Ti$_{4}$GeN$_{2}$S in P$\bar{6}$m2 by r²SCAN -> shear modulus 112 GPa, Young's modulus 279 GPa, Poisson ratio 0.25, density 5.39 g/cm³, hydrostatic bulk modulus 183 GPa, universal anisotropy index 0.17
MgZn$_{2}$S$_{3}$ in Cmc2$_{1}$ by r²SCAN -> shear modulus 28.7 GPa, Young's modulus 75.9 GPa, Poisson ratio 0.32, density 3.37 g/cm³, hydrostatic bulk modulus 71.3 GPa, universal anisotropy index 0.14
HfVI6 in P-31m by r²SCAN+U+rVV10 -> shear modulus 8.0 GPa, Young's modulus 19.9 GPa, Poisson ratio 0.24, density 5.46 g/cm³, hydrostatic bulk modulus 12.1 GPa, universal anisotropy index 1.6
AgPtF$_{6}$ in C2/c by r²SCAN -> shear modulus 11.3 GPa, Young's modulus 31.1 GPa, Poisson ratio 0.37, density 6.41 g/cm³, hydrostatic bulk modulus 39.9 GPa, universal anisotropy index 4.3
Ba$_{4}$SiP$_{4}$ in P4$_{2}$/nmc by r²SCAN+rVV10 -> shear modulus 21.3 GPa, Young's modulus 55.1 GPa, Poisson ratio 0.29, density 4.22 g/cm³, hydrostatic bulk modulus 44.1 GPa, universal anisotropy index 0.68
dravite (NaMg$_{3}$Al$_{6}$Si$_{6}$O$_{18}$(BO$_{3}$)$_{3}$(OH)$_{4}$) by r²SCAN -> shear modulus 81.3 GPa, Young's modulus 201 GPa, Poisson ratio 0.24, density 3.01 g/cm³, hydrostatic bulk modulus 120 GPa, universal anisotropy index 0.67; vs measured: density 3.02 g/cm³ (dravite)
Y5RhIn4 in P4/mmm by r²SCAN -> shear modulus 28.5 GPa, Young's modulus 75.0 GPa, Poisson ratio 0.32, density 6.64 g/cm³, hydrostatic bulk modulus 68.3 GPa, universal anisotropy index 1.4
YMgAg in P-62m by r²SCAN -> shear modulus 19.0 GPa, Young's modulus 51.6 GPa, Poisson ratio 0.36, density 5.21 g/cm³, hydrostatic bulk modulus 61.6 GPa, universal anisotropy index 2.2
LaCuIn$_{5}$ in P4/mmm by r²SCAN -> shear modulus 23.3 GPa, Young's modulus 61.7 GPa, Poisson ratio 0.33, density 7.52 g/cm³, hydrostatic bulk modulus 59.0 GPa, universal anisotropy index 0.63
LuNiO3 in P21/c by r²SCAN+U -> shear modulus 91.9 GPa, Young's modulus 239 GPa, Poisson ratio 0.30, density 9.10 g/cm³, hydrostatic bulk modulus 201 GPa, universal anisotropy index 0.14
V2W3 in P-1 by r²SCAN -> shear modulus 94.6 GPa, Young's modulus 254 GPa, Poisson ratio 0.34, density 14.6 g/cm³, hydrostatic bulk modulus 270 GPa, universal anisotropy index 0.34
La4Al2O9 in P21/c by r²SCAN -> shear modulus 55.8 GPa, Young's modulus 145 GPa, Poisson ratio 0.30, density 5.28 g/cm³, hydrostatic bulk modulus 117 GPa, universal anisotropy index 0.09